We ran PBE0-D3(BJ)//ωB97X-D3(BJ) on the gas-phase ligand exchange Mo(allyl)Cp(CO)2 + AlH(CH3)2 = MoHCp(CO)2 + Al(CH2CHCH2)(CH3)2 (remark: not checked against measurements) and found that its enthalpy change at 298 K from the separated reactants to the singlet activated complex of step 2 of 2 is 64.7 kJ/mol. When the gas-phase reaction CoCp(CO)2 + Si(OCH3)(OSiH3)3 → Co(CH3O)(CO)2 + Si(OSiH3)3(cyclo[CHCHCHCHCH]) (second reactant: a molecular model of a methoxy group; surface modeled: silica) is calculated with r²SCAN-D4//ωB97X-D3(BJ) (remark: not checked against measurements), the enthalpy change at 298 K from the separated reactants to the singlet activated complex of step 2 of 2 is 235.7 kJ/mol. When the gas-phase reaction Ru(EtCp)(dmpd) + Si(NH2)4 → Ru(EtCp)(NH2) + Si(NH2)3(CH(C(CH2)(CH3))2) (second reactant: a molecular model of an amino group; surface modeled: silicon nitride; dmpd: 2,4-dimethylpentadienyl) is calculated with PW6B95-D3(BJ)//ωB97X-D3(BJ) (remark: not checked against measurements; another of the model's groups binds in the highest saddle, which may lie too low), the enthalpy change at 298 K from the separated reactants to the singlet activated complex of step 1 of 2 is 194.7 kJ/mol. When the gas-phase oxygen atom transfer reaction CuI + N2O → CuOI + N2 is calculated with r²SCAN-D4//ωB97X-D3(BJ) (remark: the same calculation in ωB97M-V missed its lab check on activation energies; a far lower saddle may exist), the enthalpy of the activated complex at 298 K relative to the separated-reactant asymptote (triplet route, elementary step 2 of 2) is 90.8 kJ/mol. We ran PBE0-D3(BJ)//ωB97X-D3(BJ) on the gas-phase reaction Si(OCH3)3(CH2CH2CH3) + cyclo[NHSiH2NHSiH2] → Si(OCH3)2(CH2CH2CH3)(NHSiH2NHSiH2OCH3) (second reactant: a molecular model of a silazane ring of two Si; surface modeled: silicon nitride) (remark: not checked against measurements; a structure keeps a stray imaginary mode; a lower saddle may exist) and found that its enthalpy change at 298 K from the separated reactants to the singlet activated complex of step 1 of 2 is 17.4 kJ/mol. When the gas-phase ligand exchange SiH2I2 + Al(N(CH3)2)3 → SiHI2N(CH3)2 + AlH(N(CH3)2)2 is calculated with ωB97M-V//ωB97X-D3(BJ) (remark: not checked against measurements; the saddle lies below the separated products; part of the path wasn't followed, so the barrier may be higher; a far lower saddle may exist), the enthalpy of the singlet transition state relative to the separated reactants at 298 K is -8.3 kJ/mol. We ran PW6B95-D3(BJ)//ωB97X-D3(BJ) on the gas-phase oxidative addition CuCp + SiH4 → CuH(SiH3)Cp (remark: the same calculation in ωB97M-V missed its lab check on activation energies; part of the path wasn't followed, so the barrier may be higher) and found that its ΔH‡ at 298 K, triplet, vs. separated reactants is 179.4 kJ/mol. When the gas-phase reaction RuCp2 + Si(OH)(OSiH3)3 → RuCp(OH) + Si(OSiH3)3(cyclo[CHCHCHCHCH]) (second reactant: a molecular model of a lone silanol; surface modeled: silica) is calculated with PBE0-D3(BJ)//ωB97X-D3(BJ) (remark: not checked against measurements; another of the model's groups binds in the highest saddle, which may lie too low), the enthalpy change at 298 K from the separated reactants to the singlet activated complex of step 2 of 2 is 263.9 kJ/mol. We ran ωB97M-V//ωB97X-D3(BJ) on vapor-phase NH3 addition to CrO2Cl2 producing Cr(NH2O)(OH)Cl2 (remark: not checked against measurements; spin-contaminated; part of the path wasn't followed, so the barrier may be higher; one step's saddle wasn't found in DFT) and found that its enthalpy change at 298 K from the separated reactants to the singlet activated complex of step 1 of 2 is 76.9 kJ/mol. We ran r²SCAN-D4//ωB97X-D3(BJ) on the gas-phase reaction W(OH)3Br2 + H2O → W(OH)4Br + HBr (remark: the same calculation in ωB97M-V missed its lab check on activation energies; strong spin-orbit coupling is left out) and found that its relative enthalpy of the transition state at 298 K, doublet path, step 2/2, versus separated reactants is -22.7 kJ/mol. When the gas-phase protolysis PtF6 + CH3OH → Pt(CH3O)F5 + HF is calculated with r²SCAN-D4//ωB97X-D3(BJ) (remark: the same calculation in ωB97M-V missed its lab check on activation energies; strong spin-orbit coupling is left out), the enthalpy of the activated complex at 298 K relative to the separated-reactant asymptote (triplet route, elementary step 1 of 2) is -14.9 kJ/mol. We ran PBE0-D3(BJ)//ωB97X-D3(BJ) on the gas-phase oxidative addition RuCl2(CO)2 + CH4 → RuH(CH3)Cl2(CO)2 (remark: the same calculation in ωB97M-V missed its lab check on activation energies; a lower saddle may exist) and found that its enthalpy change at 298 K from the separated reactants to the singlet activated complex of step 2 of 2 is 124.4 kJ/mol. We ran r²SCAN-D4//ωB97X-D3(BJ) on Ir(acac)(cod) + SiHCl3 → Ir(SiCl3)(cod) + Hacac (gas phase) (Hacac: acetylacetone (enol), acac: acetylacetonate, cod: 1,5-cyclooctadiene) (remark: not checked against measurements) and found that its enthalpy change at 298 K from the separated reactants to the singlet activated complex of step 2 of 2 is 18.2 kJ/mol. We ran ωB97M-V//ωB97X-D3(BJ) on the ligand redistribution Ta(CH3)3Cl2(g) + Ga(CH3)3(g) → Ta(CH3)4Cl(g) + Ga(CH3)2Cl(g) (remark: not checked against measurements; a lower saddle may exist) and found that its enthalpy change at 298 K from the separated reactants to the singlet activated complex of step 1 of 2 is 6.0 kJ/mol. When the ligand redistribution BBr3(g) + TiCl4(g) → BBr2Cl(g) + TiBrCl3(g) is calculated with r²SCAN-D4//ωB97X-D3(BJ) (remark: not checked against measurements), the enthalpy change at 298 K from the separated reactants to the singlet activated complex of step 1 of 2 is 36.4 kJ/mol. We ran PBE0-D3(BJ)//ωB97X-D3(BJ) on the gas-phase protolysis IrCl3 + N2H4 → Ir(NH2NH)Cl2 + HCl (remark: the same calculation in ωB97M-V missed its lab check on activation energies; strong spin-orbit coupling is left out) and found that its enthalpy of the activated complex at 298 K relative to the separated-reactant asymptote (triplet route, elementary step 2 of 2) is -81.0 kJ/mol. We ran PW6B95-D3(BJ)//ωB97X-D3(BJ) on the ligand redistribution TiF4(g) + Ga(CH3)3(g) → Ti(CH3)F3(g) + Ga(CH3)2F(g) (remark: not checked against measurements; DFT didn't confirm the whole path) and found that its enthalpy change at 298 K from the separated reactants to the singlet activated complex of step 1 of 2 is -1.4 kJ/mol. When the ligand redistribution RhF6(g) + SiCl4(g) → RhClF5(g) + SiCl3F(g) is calculated with PBE0-D3(BJ)//ωB97X-D3(BJ) (remark: not checked against measurements), the transition-state enthalpy at 298 K relative to the separated reactants, quartet path, step 1 of 2 is -21.6 kJ/mol. When the gas-phase oxidative addition Rh(EtCp) + H2S → RhH(EtCp)(SH) is calculated with ωB97M-V//ωB97X-D3(BJ) (remark: this method missed its lab check on activation energies), the enthalpy of the activated complex at 298 K relative to the separated-reactant asymptote (triplet route, elementary step 2 of 2) is -77.4 kJ/mol. We ran r²SCAN-D4//ωB97X-D3(BJ) on the gas-phase oxidative addition CoH(PF3)3 + H2 → CoH3(PF3)3 (remark: the same calculation in ωB97M-V missed its lab check on activation energies) and found that its enthalpy change at 298 K from the separated reactants to the singlet activated complex of step 2 of 2 is -93.0 kJ/mol. We ran ωB97M-V//ωB97X-D3(BJ) on the gas-phase oxidative addition Ir(C2H4)Cp + CH4 → IrH(C2H4)(CH3)Cp (remark: this method missed its lab check on activation energies) and found that its enthalpy change at 298 K from the separated reactants to the singlet activated complex of step 2 of 2 is -31.7 kJ/mol. When the ligand redistribution MoOF4(g) + SiCl4(g) → MoOClF3(g) + SiCl3F(g) is calculated with CCSD(T)//ωB97X-D3(BJ) (remark: not checked against measurements; part of the path wasn't followed, so the barrier may be higher; its basis overbinds saddles with such heavy atoms, so the barrier is probably too low), the enthalpy of the singlet transition state relative to the separated reactants at 298 K is 69.0 kJ/mol. When the gas-phase reaction SiHCl(NH2)2 + NH3 → SiH(NH2)3 + HCl is calculated with r²SCAN-D4//ωB97X-D3(BJ) (remark: the same calculation in ωB97M-V missed its lab check on activation energies), the enthalpy change at 298 K from the separated reactants to the singlet activated complex of step 1 of 2 is 15.6 kJ/mol. We ran ωB97M-V//ωB97X-D3(BJ) on the gas-phase oxidative addition Rh(MeCp) + CH4 → RhH(MeCp)(CH3) (remark: this method missed its lab check on activation energies) and found that its enthalpy change at 298 K from the separated reactants to the singlet activated complex of step 2 of 2 is 8.1 kJ/mol.